Crystal  Space group  Method  Remark  Mixing enthalpy with respect to P6322 Zr₃O and P6322 Zr₃C [meV per atom]
Zr₆CO  P312, No. 149  PBE  doubtful: it includes the strain energy of another functional's geometry  -28.55